Computed values

According to r²SCAN+rVV10 shifted to the HSE06 gap, AuBr₆Rb (P-1) has a theoretical optical absorption onset relative to E_g of 0.31 eV, an absorption threshold for vertical transitions at α = 10 μm⁻¹ of 2.74 eV, a direct optical absorption coefficient α at λ = 589 nm of 0.00 per μm and a maximum theoretical PV efficiency for a 0.5-micrometer-thick absorber (direct absorption only) of 13.1 %. According to r²SCAN+rVV10 shifted to the HSE06 gap, C14H10Hg2S2 (P-1) has a theoretical optical absorption onset relative to E_g of 0.08 eV, an absorption threshold for vertical transitions at α = 10 μm⁻¹ of 2.55 eV, a direct optical absorption coefficient α at λ = 589 nm of 0.00 per μm and a maximum theoretical PV efficiency for a 0.5-micrometer-thick absorber (direct absorption only) of 13.0 %. At the r²SCAN+U shifted to the HSE06 gap level, Ti7O13 (P-1) shows a theoretical optical absorption onset relative to E_g of 0.19 eV, an absorption threshold for vertical transitions at α = 10 μm⁻¹ of 1.64 eV, a direct optical absorption coefficient α at λ = 589 nm of 14 per μm and a maximum theoretical PV efficiency for a 0.5-micrometer-thick absorber (direct absorption only) of 26.6 %. According to r²SCAN+rVV10 shifted to the HSE06 gap, NdS₆Sm₃ (P2₁/m) (remark: 4f levels left out) has a theoretical optical absorption onset relative to E_g of 0.60 eV, an absorption threshold for vertical transitions at α = 10 μm⁻¹ of 3.60 eV, a direct optical absorption coefficient α at λ = 589 nm of 0.049 per μm and a maximum theoretical PV efficiency for a 0.5-micrometer-thick absorber (direct absorption only) of 10.8 %. At the r²SCAN shifted to the HSE06 gap level, AsCeO₂Y (I4mm) shows a theoretical optical absorption onset relative to E_g of 0.01 eV, an absorption threshold for vertical transitions at α = 10 μm⁻¹ of 0.75 eV, a direct optical absorption coefficient α at λ = 589 nm of 49 per μm and a maximum theoretical PV efficiency for a 0.5-micrometer-thick absorber (direct absorption only) of 18.2 %. According to r²SCAN+rVV10 shifted to the HSE06 gap, C₁₆H₁₅CdClN₂O₂S (P-1) has a theoretical optical absorption onset relative to E_g of 0.08 eV, an absorption threshold for vertical transitions at α = 10 μm⁻¹ of 2.81 eV, a direct optical absorption coefficient α at λ = 589 nm of 0.00 per μm and a maximum theoretical PV efficiency for a 0.5-micrometer-thick absorber (direct absorption only) of 8.5 %. At the r²SCAN shifted to the HSE06 gap+SOC level, At₂Pb₃Se₂ (C2/m) shows a theoretical optical absorption onset relative to E_g of 0.10 eV, an absorption threshold for vertical transitions at α = 10 μm⁻¹ of 1.52 eV, a direct optical absorption coefficient α at λ = 589 nm of 37 per μm and a maximum theoretical PV efficiency for a 0.5-micrometer-thick absorber (direct absorption only) of 23.9 %. According to r²SCAN+rVV10 shifted to the HSE06 gap, BBaBiSe₄ (C2/m) has a theoretical optical absorption onset relative to E_g of 0.48 eV, an absorption threshold for vertical transitions at α = 10 μm⁻¹ of 2.63 eV, a direct optical absorption coefficient α at λ = 589 nm of 0.00 per μm and a maximum theoretical PV efficiency for a 0.5-micrometer-thick absorber (direct absorption only) of 11.2 %.